| compound | case | theory | remark | result |
|---|---|---|---|---|
| Mo substituting for one Sc atom at a depth of 2.6 Å in Sc-terminated ScSi(010) | axes c < a < b | rev-vdW-DF2 | this method missed its lab check on pure metals; run without spin, though it may be magnetic | substitution energy E_sub (Mo on the Sc site, elemental solid reference states) 1.67 eV |
| Ru(101̄0) slab with a single Zn-for-Ru substitution at 0.7 Å depth | - | RPBE on rescaled rev-vdW-DF2 geometries | the same calculation in rev-vdW-DF2 missed its lab check on pure metals | substitution energy E_sub (Zn on the Ru site, elemental solid reference states) -0.46 eV; E_seg (vs. equivalent site 4.6 Å deep, negative when this site is preferred) -0.93 eV |
| S in place of one Rh atom 4.3 Å below the Rh(111) surface | - | BEEF-vdW on rescaled rev-vdW-DF2 geometries | the same calculation in rev-vdW-DF2 missed its lab check on pure metals | E_f(S_Rh) referenced to H₂S(g) − H₂(g) and solid Rh 1.15 eV |
| (112) slab of tetragonal WSi₂ with one Ni atom substituted at the W site 1.2 Å below its Si-terminated surface | - | r2SCAN+rVV10 on rescaled rev-vdW-DF2 geometries | the same calculation in rev-vdW-DF2 missed its lab check on pure metals | E_sub (Ni replacing W, vs. solid W and FM solid Ni) 0.91 eV; E_seg (vs. equivalent site 5.1 Å deep, negative when this site is preferred) -0.67 eV |